DFT results

monoclinic HfO2 in No. 14, Mn substituting for Hf (MnHf), charge -2, spin 5/2, about C1 symmetry, nucleus: O with 2 Hf at 1.96 to 2.05 Å and 1 Mn at 2.09 Å, 2.09 Å from the atom with the most spin / HSE / PAW-sphere p spin population of the atom: 0.023 electrons
ordered Hf0.5Zr0.5O2 in No. 7, H–H complex (H_i–H_i), polar orthorhombic phase, Hf and Zr in alternate (001) planes, charge -1, spin 1/2, about C1 symmetry, nucleus: O with 2 Zr at 2.05 to 2.18 Å, 1 Hf at 2.10 Å and 1 H at 2.25 Å, 2.18 Å from the atom with the most spin / HSE (remark: this charge is never the stable one) / PAW-sphere p spin population of the atom: 0.017 electrons
α-quartz SiO2 in No. 154, Ga–P complex (GaSi–PSi), charge -1, spin 1/2, about C1 symmetry, nucleus: O with 1 P at 1.60 Å and 1 Si at 1.61 Å, 1.6 Å from the atom with the most spin / HSE (remark: this charge is never the stable one) / PAW-sphere p spin population of the atom: 0.016 electrons
β-Si3N4 in P63/m, Ge on Si's site next to a vacancy of N, charge 0, spin 1/2, on the N site with 3 Si at a mean 1.73 Å, about Cs symmetry, nucleus: N with 3 Si at 1.73 to 1.75 Å, 3.69 Å from the atom with the most spin, mean of 2 alike / HSE / PAW-sphere p spin population of the atom: 0.009 electrons